DFT results

LAK ΔSCF on r2SCAN geometries run on InGaZnO4 in the amorphous phase, In atom (neighbours O at 2.12, 2.19, 2.20, 2.21 and 2.26 Å; H at 2.06 Å; nearest metal In at 3.22 Å; 2.06 Å from the defect) at interstitial H (charge -1; as H on metal; nearest metals In at 2.1 Å, In at 2.1 Å, Zn at 2.7 Å, Ga at 2.7 Å and In at 2.7 Å) (remark: not checked against measurements; a learned potential made the glass; usually not the lowest form at this charge; without the cell's charged background, about 0.2 eV higher per unit of positive charge) finished: In 3d XPS binding energy shift vs. the mean over In atoms in the defect-free film = 0.14 eV